Calculated properties

compound & symmetry & system & functional & remark & result \\
\hline
amorphous Al2O3 with 7.2 OH per nm² & - & reaction [CH3S]* + Mo(CO)6 → [CH3S]Mo(CO)5* + CO at a full inhibitor layer of methanethiol (bound by MeSH + OH* → CH3S* + H2O; 4.5 per nm²), less one molecule per cell,, 1.11 nm² cell, gas at 10 Pa & transition-state theory on rev-vdW-DF2//r2SCAN+rVV10 & not checked against measurements; an unconfirmed saddle; one patch of a glass that a learned potential made; the slab has a lower form; with estimated vibrations & lg(r$_{net}$ / s⁻¹) per site, competing pathways excluded, T = 150 °C -7.5; lg(r$_{net}$ / s⁻¹) per site, competing pathways excluded, T = 250 °C -6.1; lg(r$_{net}$ / s⁻¹) per site, competing pathways excluded, T = 350 °C -5.2 \\
monoclinic gallium oxide & - & point defect Zn$_\text{Ga}$, charge -1, on the Ga site with 6 O at 1.94 to 2.07 Å, atom: O with 2 Ga at 1.81 to 1.90 Å and 1 Zn at 2.03 Å, 2.0 Å from the defect & HSE06 ΔSCF on r2SCAN geometries & such values missed their lab check & O 1s core-level shift relative to the same site in the perfect crystal -0.86 eV; O 1s BE shift referenced to the mean over O sites in the pristine host -1.09 eV \\
Si-Si bond oxidation by peracetic acid in water (Si cluster model SiH$_{2}$(OH)-SiH$_{2}$OH) & - & 3 further explicit waters, etchant at 1 mol/L, multistep oxidation & LC-ωPBE-D3(BJ)/SMD//B3LYP-D4 & this method missed its lab check & Gibbs free energy barrier at 25 °C (largest rise from the reactants or any preceding minimum) 87.8 kJ/mol; log₁₀(k$_{TST}$/s⁻¹) per bond (25 °C, [etchant] = 1 M) -2.6 \\
BN & F-43m & Zn on B's site, in its lowest form at each charge & DD-r2SCAN & not checked against measurements & diagonal component of the isotropic elastic dipole tensor, P$_{11}$ = P$_{22}$ = P$_{33}$ (charge state -1, E$_{F}$ at VBM, positive for lattice expansion) 25.4 eV \\